When the band of the antisymmetric Si-O stretch of OH bonded to Si (mixed with the motion of the slab's own bonds; one mode per cell) on SiO2 (amorphous, surface OSiMe3: 2.1 nm⁻², surface OH: 2.1 nm⁻²) (A_cell = 1.5 nm²) is calculated with r2SCAN+rVV10 (remark: one small patch, and a learned potential made the glass), the average interatomic distance in the bonds that stretch is 1.601 Å, the k∥ (Cartesian, interatomic, along the bond) is 30.4 eV/Å² and the assigned motion's contribution to the vibrational band is 58 %.